Q: What does LAK ΔSCF on r2SCAN geometries give for an Al atom (bonded to 3 O at 1.72 to 1.77 Å and 1 N at 1.88 Å; bonded to the added N; 2.6 Å into the amorphous Al2O3 from the electrode's outer plane) at interstitial N (1.0 Å outside the electrode's outer plane) in a stack of amorphous Al2O3 between TiN(001) electrodes with 5.2 more O per nm² (remark: atoms' shifts narrowly missed their lab check; one small model of the interface; the stack has a lower, rebuilt form; includes a wider rearrangement of the stack; atoms move off their sites; the shift's zero is unsure by a few tenths of an eV; the frozen core made Al's shifts 12% off in test molecules)?
A: The ΔBE(Al 2p) vs. the defect-free a-Al$_2$O$_3$ average at 3–5.5 Å from the metal is -0.82 eV.

Task: estimate the r2SCAN+rVV10//PBE0-D3(BJ) result for the gas-phase reaction Ni(CH2CHCH2)2 → Ni + CH2CHCH2CH2CHCH2 (remark: not checked against measurements; a ground state's spin is unsure).
Answer: ΔH$_r$(T = 298 K) 361.7 kJ mol⁻¹

Task: estimate the HSE06 on r2SCAN geometries result for an O atom (bonded to 4 In; to 3 In and 1 Zn without the defect; 2.81 Å from the defect) at interstitial H (charge -1; as a hydroxyl; nearest metals Zn at 2.3 Å, In at 2.6 Å, Zn at 2.9 Å, In at 2.9 Å and Ga at 2.9 Å) in a-InGaZnO$_4$ at a low density of 5.53 g/cm³ (remark: such values missed their lab check; a learned potential made the glass; metals trap two of the electrons, and in HSE06 such forms are almost never as stable as charge +1).
Answer: C_Q(¹⁷O) 2.43 MHz

Q: What does RPBE give for the Σ41 (443)[1-10] symmetric tilt grain boundary in CsCl-type IrAl (remark: not checked against measurements; may depend on the cell's size)?
A: The grain-boundary energy, γ$_{GB}$ is 1.242 J m⁻².

Task: estimate the ωB97M-V//PBE0-D3(BJ) result for the gas-phase reaction AlMe2Ph → AlMe2 + Ph (remark: not checked against measurements).
Answer: bond strength as the dissociation enthalpy at T = 298 K 403.2 kJ mol⁻¹, reaction Gibbs free energy at 298 K and 1 bar 352 kJ mol⁻¹, reaction Gibbs free energy at 500 K and 1 bar 315 kJ mol⁻¹ and reaction Gibbs free energy at 700 K and 1 bar 279 kJ mol⁻¹

Q: What does B2GP-PLYP-D3(BJ)//ωB97X-D3(BJ) give for the gas-phase dissociation Hf(SiH3)Cl3 → HfCl3 + SiH3 (remark: not checked against measurements)?
A: The bond dissociation energy at 0 K is 2.71 eV.

Q: What does r2SCAN+rVV10 give for an O atom (bonded to C and Zr) of gaseous methoxo(methyl)bis(methylcyclopentadienyl)zirconium (Zr(MeCp)2Me(OMe)) (isolated molecule)?
A: The d_O-C is 1.39 Å and the d_O-Zr is 1.95 Å.

Q: What does ωB97M-V/SMD//B3LYP-D4 with 12 explicit outer waters give for the reaction [Co(C$_3$H$_4$N$_2$)(H$_2$O)$_5$]²⁺ + C$_3$H$_4$N$_2$ ⇌ [Co(C$_3$H$_4$N$_2$)$_2$(H$_2$O)$_4$]²⁺ + H$_2$O in aqueous solution (ligand, in any protonation state: imidazole) (remark: this method missed its lab check; the method's mean absolute error on like measurements is 1.8 log units)?
A: The decadic logarithm of the complexation constant at 25 °C is 3.1 and the ΔG° of reaction at 25 °C is -17.5 kJ mol⁻¹.

Task: estimate the CCSD(T)//ωB97X-D3(BJ) result for the gas-phase dissociative electron attachment e⁻ + PH(NMe2) → PH⁻ + NMe2 (remark: not checked against measurements).
Answer: thermodynamic threshold energy at 0 K 1.94 eV

Q: What does RPBE//rev-vdW-DF2 give for the reaction Rh(EtCp)(CO)2* + O* → Rh(cyclo[C(CHCH3)CHCHCHCH])(CO)2* + OH* on Rh(111) (remark: this method puts whole depositions too far uphill; a ligand is bound by another atom than usual)?
A: The Δ$_r$E for separately adsorbed species is 0.37 eV.

Task: estimate the HSE06 on r2SCAN geometries result for an In atom (neighbours O at 2.01, 2.06, 2.11 and 2.15 Å; nearest metal Ga at 3.27 Å; 3.5 Å from the defect) at interstitial H (charge +1; as a hydroxyl; nearest metals Ga at 2.4 Å, Ga at 2.7 Å, In at 2.8 Å, Ga at 3.1 Å and Ga at 3.4 Å) in amorphous multicomponent oxide with In, Ga and Zn cations in a mole ratio of 3:2:1 (remark: such values missed their lab check, which had only other elements; a learned potential made the glass).
Answer: ¹¹⁵In quadrupolar coupling constant C_Q -367 MHz and EFG tensor asymmetry 0.45

Q: What does HSE06 + Boltzmann transport with a constant mean free path give for intermetallic MgGa$_2$ (P6$_3$/mmc, no. 194) (r2SCAN-relaxed structure) (remark: not checked against measurements)?
A: The transverse ordinary magnetoresistance Δρ/ρ$_0$ (three-axis mean, B × mean free path = 100 T·nm) is 2.1 %, the transverse ordinary magnetoresistance Δρ/ρ$_0$ (three-axis mean, B × mean free path = 1000 T·nm) is 57 %, the ordinary (orbital) longitudinal magnetoresistance averaged over three axes at a field–mean-free-path product of 100 T nm is 0.64 % and the ordinary (orbital) longitudinal magnetoresistance averaged over three axes at a field–mean-free-path product of 1000 T nm is 11 %.

Task: estimate the hybrid DFT (HSE06) result for the Ir$_{\mathrm{Hf}}$ defect in o-HfO$_2$ (Pca2$_1$, no. 29).
Answer: ZPL of the conduction-band-to-defect transition (initial charge state 0) 3.41 eV, lattice relaxation energy for electron capture by the 0 charge state 1.01 eV, average phonon energy ⟨ħω⟩ for electron trapping at a defect of charge 0 71 meV, lower limit of the Huang-Rhys parameter for electron capture at q = 0 14.1, classical energy barrier to non-radiative electron capture by the defect in charge state 0 1.42 eV and PL band maximum ħω_max for radiative capture of a CBM electron in charge state 0 2.40 eV

Q: What does PBEsol on r2SCAN+rVV10 geometries give for a free-standing (111) slab of monoclinic (P21/c) ZrO$_2$ with 5 cation layers (each face losing 4 O per 49 Å² and gaining 2 F for every O lost) (remark: not checked against measurements)?
A: The specific surface energy (mean of both faces, relative to the crystal and free HF and H2O at 0 K) is -0.75 J m⁻², the E$_{form}$ referenced to monoclinic P21/c bulk and free molecular HF and H$_2$O at 0 K is -230.2 meV per cation, the total-energy change per oxygen atom of the bare film replaced by 2 F, with uptake of HF and release of H$_2$O (exothermic if negative) is -1.565 eV and the absolute vacuum-level difference between the two surfaces is 0.00 eV.

Q: What does one-shot HSE06 on r2SCAN+rVV10 orbitals and geometries give for a substrate-free film of 10 cation layers cut parallel to (11$\bar{2}$0) from a wurtzite-type ZnO crystal (P63mc) (after adsorption of 1 HF per 29 Å² on each of the two surfaces) (remark: not checked against measurements)?
A: The specific surface energy (mean of both faces, relative to the crystal and free HF at 0 K) is 0.34 J m⁻², the E$_{rel}$ (refs. bulk P63mc WZ and free HF, 0 K) is 62.0 meV per cation and the binding energy per adsorbed HF relative to the pristine film (negative for favorable binding) is -1.268 eV.

Q: What does r2SCAN+rVV10 give for the reaction AsH3 → AsH2* + H* on clean germanium (100) surface with p(2×2) ordering of buckled dimers (surface cell area 1.28 nm²)?
A: The d$_{TS}$(As–Ge) of the bond formed in the reaction is 2.46 Å, the d$_{TS}$(H–Ge) of the bond formed in the reaction is 1.89 Å, the d$_{TS}$(As–H) of the bond cleaved in the reaction is 1.79 Å, the TS imaginary frequency (lower bound) is 792 cm^-1 and the ΔZPE‡ relative to the separated reactants is -0.05 eV.

Q: What does ωB97M-V//ωB97X-D3(BJ) give for gaseous Si(NsBu2) (name: (di-sec-butylamido)silicon)?
A: The lowest-energy spin multiplicity is 2.

Task: estimate the ωB97M-V//ωB97X-D3(BJ) result for gaseous MoS (name: molybdenum monosulfide).
Answer: S 3p character of the excess-electron orbital in the relaxed anion 50 %, Mo 4d character of the excess-electron orbital in the relaxed anion 36 %, proportion of the added electron's orbital lying outside the occupied shells of the free atoms at the optimized anion geometry 14 % and r$_{rms}$ of the extra electron's orbital in the relaxed anion 2.1 Å

Task: estimate the r2SCAN+rVV10 with HSE06 band edges result for the Hf$_{\mathrm{Mo}}$ defect in 2H-MoTe$_2$ (P6$_3$/mmc, no. 194).
Answer: highest stable defect charge state 0.00 e and lowest thermodynamically stable charge state -2 e

Task: estimate the DD-PBE0 on HSE06 geometries result for the H$_{\mathrm{i}}$–Ga$_{\mathrm{Si}}$ complex in low quartz (SiO$_2$) (charge +1, spin 1/2, about C1 symmetry, nucleus: H with 1 O at 0.98 Å, part of the defect, 3.49 Å from the atom with the most spin) (remark: HSE06, which gave the structure, may spread the hole too far).
Answer: ¹H Fermi contact coupling 0.09 MHz, electron–nuclear dipolar coupling A$_{dip}$ of ¹H (A∥ = A$_{iso}$ + 2A_dip) 1.56 MHz and net spin within the atom's Voronoi cell 0.000 electrons

Q: What does HSE06 on r2SCAN+rVV10 geometries give for layered hexagonal AlN doped with 4.17 cat% Lu, held flat (stress-free, Al$_{46}$Lu$_2$N$_{48}$ SQS supercell, one configuration) (remark: this method missed its lab check)?
A: The theoretical band-gap energy (counting any defect levels) is 4.49 eV.

Task: estimate the HSE06 on r2SCAN geometries result for a Zn atom (bonded to 4 O at 1.86 to 2.00 Å) in amorphous multicomponent oxide with In, Ga and Zn cations in a mole ratio of 2:1:1 (pristine, quenched model 4) (remark: such values missed their lab check; a learned potential made the glass).
Answer: C_Q (e²qQ/h) of ⁶⁷Zn -24.9 MHz

Task: estimate the DD-PBE0 on r2SCAN+rVV10 geometries result for anatase TiO2 with 2 La for Ti and 1 O vacancy in 8 formula units (lowest arrangement found, stress-free, space group P1) (remark: not checked against measurements; the anatase cell is probably only metastable; the anatase cell is partly reconstructed).
Answer: theoretical band-gap energy 4.34 eV

Q: What does HSE06 on r2SCAN geometries give for an In atom (bonded to 6 O; 3.93 Å from the defect) at an O vacancy (charge 0; the missing O was bonded to 1 In and 2 Ga; nearest metals Ga at 1.6 Å, Ga at 1.7 Å, In at 2.2 Å, In at 3.3 Å and Ga at 3.5 Å) in amorphous indium gallium oxide with an atomic In:Ga ratio of 1:2 (remark: such values missed their lab check, which had only other elements; a learned potential made the glass)?
A: The ¹¹⁵In quadrupolar coupling constant C_Q is -192 MHz.